Crystal & Space group & Theory & ΔE$_{f}$ [eV atom⁻¹] \\
\hline
Co1 Ga4 Ir1 Sc2 & No. 38 & r2SCAN & -0.64 \\
CuAs2F8 & C2/m & r²SCAN+rVV10 & -2.06 \\